Simulation summary

Calculations on Co5N2Pd3 (space group I4/mmm, No. 139) with PET-OMat-S (machine-learned potential) (remark: doubtful: the cell and its end members may not have kept one structure) yield a formation energy referenced to the Pm-3m phases of Co4N and Pd4N of -60.56 meV per atom.
Calculations on Co2NPd2 (space group P4/mmm, No. 123) with PET-OMat-S (machine-learned potential) (remark: doubtful: the cell and its end members may not have kept one structure) yield a formation energy referenced to the Pm-3m phases of Co4N and Pd4N of -27.81 meV per atom.